First-principles data

Q: What does r²SCAN give for MgY2O4 (space group I4/mmm)?
A: The ΔH_f is -3.5 eV/atom.

Q: What does WC give for orthorhombic Na4AgInH8 (space group Cmmm, No. 65) (remark: doubtful: it relaxed to a cell whose proportions differ from the given one's by over 8%)?
A: The ΔH_f is 0.0 eV/atom.

Task: estimate the GGA-PBE result for orthorhombic Mg4FeIn (space group Cmcm, No. 63).
Answer: ΔH_f 0.1 eV/atom

Task: estimate the SevenNet-0 (machine-learned potential) result for monoclinic SnPb3Se2Te2 (space group Pm, No. 6) (remark: doubtful: it includes the strain energy of another functional's geometry).
Answer: ΔH_f -0.5 eV/atom

Q: What does PBE+D3(BJ) give for orthorhombic TaW2ReSe8 (space group Pmm2, No. 25)?
A: The ΔH_f is -0.5 eV/atom.

Task: estimate the LDA result for trigonal ordered W0.5Mo0.5S1.5Se0.5 (space group P3m1, No. 156).
Answer: ΔH_f -0.9 eV/atom

Task: estimate the MACE-MPA-0 (machine-learned potential) result for tetragonal PdNiGe (space group P4/nmm, No. 129).
Answer: ΔH_f -0.5 eV/atom

Task: estimate the GGA-PBEsol result for CsCuO (space group Cmcm).
Answer: ΔH_f -1.0 eV/atom